Calculated properties

Formula; System; Method; Remark; Result
flake-C13 adsorbed on Ru(0001); flake-C13: three fused rings of six bare carbon atoms, around one that they share; rev-vdW-DF2; -; "net Bader charge on the adsorbate -2.34 e; work function change on adsorption (one adsorbate per 1.59 nm²) -0.01 eV; highest harmonic wavenumber of the adsorbate 1281 cm-1"
MoCp(CO)2(NO) adsorbed on Mo(110) precovered with 11.4 O per nm²; 1.75 nm² surface supercell; rev-vdW-DF2; "the layer rearranges into a higher form than its reference, and a lower one may exist; the layer has a lower arrangement that the search missed"; "net Bader charge on the adsorbate -1.24 e; work function change on adsorption -0.74 eV; highest harmonic wavenumber of the adsorbate 3161 cm-1"
HCOOH adsorbed on bare α-quartz SiO2(0001) with siloxane-bridge termination; molecularly adsorbed at 0.70 per nm²; r2SCAN+rVV10; -; "net Bader charge on the adsorbate -0.01 e; vacuum level shift on adsorption 0.00 eV"